Calculated properties

PBE+D3(BJ) predicts that monoclinic Ta2ReMoS8 (Cm) has an energy of mixing from TaMoS4 and TaReS4 in the Pm structure of -9.826 meV/atom.